[DFT (r2SCAN)] K3TiNb2O9 (No. 164), neutral K vacancy (site 1 of 2), 30-atom host supercell: average displacement of first-nearest-neighbor atoms away from the defect site = 0.008 Å, maximum displacement of a host atom from its unrelaxed position = 0.119 Å